oxygen-vacancy–chlorine complex near the interface of an amorphous HfO2 film on amorphous InGaZn4O7, 0.6 angstroms inside the InGaZn4O7 (amorphous) from interface 1 by HISS (remark: one site in one model; shallow levels aren't counted) => stable defect charge from VBM to CBM of amorphous InGaZn4O7 1 e
short-circuited metal-insulator-metal stack (metal: Al(111), insulator: wurtzite Al0.67Sc0.33N(0001)), 8 cation planes thick, ordered alloy with zigzag chains of the rarer cation, fcc Al strained to fit the film, abrupt single-domain model, with 1/3 N added for each outermost cation at its top interface, polarized toward the top interface by LDA on r2SCAN+rVV10 geometries (remark: not checked against measurements; an electrode reconstructed; an electrode reconstructed in the reference capacitor; includes any change in the interface's reconstruction) => energy of the N-enriched interface relative to the stoichiometric one (N2 reservoir at 0 K, no corrections) -2.75 eV per N added
diamond cubic Si (space group Fd-3m), Au-N pair (Au_Si–N_Si), charge +1, spin 1/2, about C1 symmetry, nucleus: Si with 4 Si at 2.35 to 2.36 Å, 7.84 Å from the atom with the most spin by HSE06 => spin density integrated over the atom's Voronoi cell 0.031 electrons, PAW-sphere s spin population of the atom 0.002 electrons, p-orbital spin population in the atom's PAW sphere 0.012 electrons, Nd↑ − Nd↓ in the atom's PAW sphere 0.001 electrons
surface-bound AlH(CH3)Cl on aluminum-terminated θ-CuAl2(001) by rev-vdW-DF2 => shortest Al-Al bond length at the adsorbate/surface interface 2.62 Å, shortest Cl–Al bond length between adsorbate and surface 2.46 Å, shortest H–Al bond length between adsorbate and surface 1.75 Å, intramolecular Al–C bond length of the adsorbed species 1.96 Å, intramolecular C–H bond length of the adsorbed species 1.10 Å, intramolecular Al–Cl bond length of the adsorbed species 2.28 Å
rhombohedral Ir3Y (space group R-3m), r2SCAN lattice parameters and atomic positions by r2SCAN + SOC + Boltzmann transport with a constant relaxation time (remark: the same calculation in r2SCAN missed its lab check on Hall coefficients for a constant mean free path) => normal Hall coefficient at 295 K (low field along a, negative for n-type conduction) 5.71 ×10⁻¹⁰ m³/C, ordinary part of the weak-field Hall coefficient at 295 K for H//c (RH < 0 if electron-like) 3.00 ×10⁻¹⁰ m³/C, ordinary ⟨RH⟩ (295 K, B → 0, orientation average) 4.81 ×10⁻¹⁰ m³/C
free-standing α-Al2O3 in the corundum structure (R-3c, (11-20) slab, thickness = 6 cation layers), indices referred to a 4.8 × 4.8 × 13.0 Å cell, 1 O adsorbed as peroxide per 36 Å² surface cell on each side by PBEsol on r2SCAN+rVV10 geometries (remark: not checked against measurements) => γ_surf (mean of both faces, relative to the crystal and free O2 at 0 K) 2.2 J/m², energy above the bulk α polymorph (corundum, R-3c) plus free O2 at 0 K 410.3 meV per cation, ΔE per O added as peroxide (from bare film + O2, ΔE < 0 favourable) 0.140 eV, absolute difference in E_vac between the top and bottom surfaces 0.00 eV
the Rh adatom on Rh/Si-terminated MnP-type RhSi(010), ideal cut by PBEsol + transition-state theory with r2SCAN vibrations (remark: the same calculation in r2SCAN missed its lab check on pure metals' adatoms; a lower path may exist) => log10 D_defect (cm²/s) at 300 °C, ⊥ [100] -22.2, log₁₀ δD (surface mass transport, cm³/s, 100 °C, across [100], stoichiometric) -46.2, log₁₀ δD (surface mass transport, cm³/s, 300 °C, across [100], stoichiometric) -33.0, log₁₀ δD (surface mass transport, cm³/s, 400 °C, across [100], stoichiometric) -29.4
monoclinic ZrHfO4 (space group Pc), S hopping between interstitial positions, an ordered alloy, path: the lowest for long-range travel along one line, charge +2 by r2SCAN (remark: not checked against measurements) => activation barrier for hopping 1.39 eV
stack of ZrO2 (monoclinic, (010) orientation) between TiN(001) electrodes with its oxygen content raised by 5.5 atoms/nm², Zr atom (bonded to 6 O at 1.95 to 2.18 Å; 3.1 Å into the monoclinic ZrO2(010) from the electrode's outer plane) in a stack by r2SCAN (remark: one small model of the interface) => topological (Bader) charge of Zr in the ground state 2.67 e, electron gain Δn at the core-hole site (bands within ~1 eV of EF) 0.40
methylated amorphous SiO2 (a model of SiOCH), with 2.8 Si-CH3 and 1.4 OH per nm², trimethylamine adsorbed, 1.45 nm² cell by transition-state theory on HSE06-D3(BJ)//r2SCAN+rVV10 (remark: not checked against measurements; one patch of a glass that a learned potential made; the slab may have a lower form) => activation energy for molecular desorption from the Arrhenius equation at 250 °C 0.73 eV, log10[k_des,mol (s⁻¹)] at 150 °C 7.4, log10[k_des,mol (s⁻¹)] at 250 °C 9.1, log10[k_des,mol (s⁻¹)] at 350 °C 10.2, log10[k_des,mol (s⁻¹)] at 450 °C 11.0
aqueous hydrolysis of the Si-O bond of Si(OSiH3)2(NH2)-OSiH3 (SiON cluster model) assisted by H3PO4, 3 additional explicit water molecules, 1 M etchant, associative mechanism by PBE0-D3(BJ)/SMD//B3LYP-D4 (remark: this method missed its lab check) => Gibbs free energy barrier at 25 °C (largest rise from the reactants or any preceding minimum) 33.3 kJ mol⁻¹, log10 of the Eyring rate constant per bond (s⁻¹) at 25 °C and 1 M etchant 7.0
freestanding ZrO2 membrane with (001) faces and 6 cation layers, derived from the antipolar orthorhombic Pbca polymorph, Miller indices based on a 10.1 × 5.3 × 5.1 Å unit cell, relaxed in-plane lattice constants, areas taken before relaxation, unpassivated by r2SCAN+rVV10 (remark: not checked against measurements) => mean cation–anion bond length in cation layer 1 (numbered from the surface, average of the two faces) 2.065 Å, mean cation–anion bond length in cation layer 2 (numbered from the surface, average of the two faces) 2.146 Å, mean cation–anion bond length in cation layer 3 (numbered from the surface, average of the two faces) 2.148 Å
gaseous YCp, name: (cyclopentadienyl)yttrium by ωB97M-V//ωB97X-D3(BJ) (remark: a ground state's spin is unsure) => Eel(S = 1) − Eel(S = 0) 0.51 eV
amorphous Ga2O3, O atom (bonded to 3 Ga; 3.35 Å from the defect) at an O vacancy holding two H (charge +2; as one H on metal and a hydroxyl; the missing O was bonded to 3 Ga; nearest metals Ga at 1.8 Å, Ga at 1.9 Å, Ga at 2.4 Å, Ga at 3.1 Å and Ga at 3.5 Å) by r2SCAN (remark: such values missed their lab check; a learned potential made the glass) => nuclear quadrupole coupling constant C_Q of ¹⁷O 6.10 MHz, electric-field-gradient (EFG) asymmetry η 0.36
a free-standing (010) film of 6 cation layers cut from antipolar orthorhombic (Pbca) HfO2, indexed on a 10.0 × 5.2 × 5.0 Å cell, at +3% biaxial strain, bare by one-shot HSE06 on r2SCAN+rVV10 orbitals and geometries (remark: not checked against measurements; the k-mesh can miss a band edge) => EA (bulk band edge, mean of both faces) 3.30 eV
the reaction NH3* → NH2* + H* on Ir(111) precovered with 13.6 F per nm², 1.03 nm² cell by RPBE//rev-vdW-DF2 (remark: not checked against measurements) => ΔEr (each adsorbed species calculated separately) 1.53 eV
amorphous InGaZnO4 of low density (5.24 g/cm³), O atom (neighbours Ga at 1.93 Å (which has 5 O), In at 2.15 Å (4 O), In at 2.19 Å (6 O), In at 2.21 Å (5 O); 3.16 Å from the defect) at an O vacancy (charge +1; the missing O was bonded to 1 In, 1 Ga and 1 Zn; nearest metals In at 2.3 Å, Zn at 2.6 Å, Zn at 2.8 Å, Ga at 2.9 Å and In at 3.1 Å) by LAK on r2SCAN geometries (remark: a learned potential made the glass; it may ionize in a larger cell; this form is never the stable one in HSE06) => integrated s spin density within the atom's PAW sphere 0.009 electrons, p-orbital spin population in the atom's PAW sphere 0.044 electrons
gaseous WF5(OEt), name: ethoxopentafluorotungsten by binary-encounter-Bethe (BEB) theory on Hartree-Fock orbitals with an ωB97M-V threshold (remark: not checked against measurements; Hartree-Fock's electronic state may differ from DFT's) => maximum total electron-impact ionization cross section 13.6 Å², peak position of the electron-impact ionization cross section 110 eV
HCHO/W(110), clean surface, molecularly adsorbed at 0.88 per nm² by vdW-DF2 (remark: the same calculation in r2SCAN+rVV10 missed its lab check) => electronic adsorption energy ΔE_ads, exothermic negative -1.70 eV
H-terminated Si0.5Ge0.5(100)-(2×1) (one H per dimer atom), reaction Si-H* + PCl3 → Si-Cl* + PHCl2, 1.22 nm² periodic slab, gas held at 10 Pa by transition-state theory on r2SCAN+rVV10 (remark: this method missed its lab check on sticking probabilities; one random arrangement of the alloy; the saddle covers only part of the step; with estimated vibrations) => log10 of the net turnover frequency in s⁻¹ at 150 °C, neglecting competing reactions -11.8, log10 of the net turnover frequency in s⁻¹ at 250 °C, neglecting competing reactions -9.6, log10 of the net turnover frequency in s⁻¹ at 350 °C, neglecting competing reactions -8.0, log10 of the net turnover frequency in s⁻¹ at 450 °C, neglecting competing reactions -6.8
the gas-phase dissociative ionization e⁻ + CH2CHO → CHCHO⁺ (rearranged) + H + 2 e⁻, parent molecule: vinoxy radical by B2GP-PLYP-D3(BJ)//ωB97X-D3(BJ) (remark: not checked against measurements) => reaction threshold energy from thermochemistry at 0 K 10.92 eV
In-Ga-Zn oxide (amorphous, 3:1:2 metal atomic ratio), O atom (bonded to 2 In and 1 Zn; 3.11 Å from the defect) at interstitial H (charge +1; as a hydroxyl; nearest metals Zn at 2.4 Å, In at 2.5 Å, In at 2.7 Å, Ga at 3.0 Å and In at 3.0 Å) by r2SCAN (remark: such values missed their lab check; a learned potential made the glass) => nuclear quadrupole coupling constant C_Q of ¹⁷O 4.66 MHz, electric-field-gradient (EFG) asymmetry η 0.88
free-standing TiO2 in the rutile structure (P42/mnm, (110) slab, thickness = 4 cation layers), biaxially strained by -2%, no adsorbates by one-shot HSE06 on r2SCAN+rVV10 orbitals and geometries (remark: not checked against measurements; one-shot gaps come out too wide in this compound; the k-mesh can miss a band edge) => EA (bulk band edge, mean of both faces) 4.55 eV
cleavage of the Si–Ge bond by aqueous OH⁻ in the SiH(GeH3)2-GeH3 cluster model of SiGe, 3 additional explicit water molecules, 1 M etchant, associative mechanism by ωB97M-V/SMD//B3LYP-D4 (remark: this method missed its lab check; ωB97M-V's barriers for Ge and SiGe are far above those from measured etch rates) => Gibbs free energy barrier at 25 °C (largest rise from the reactants or any preceding minimum) 54.6 kJ mol⁻¹, log10 of the Eyring rate constant per bond (s⁻¹) at 25 °C and 1 M etchant 3.2, log_10 of the per-bond second-order Eyring rate constant (M⁻¹ s⁻¹) at 25 °C in the dilute limit 3.2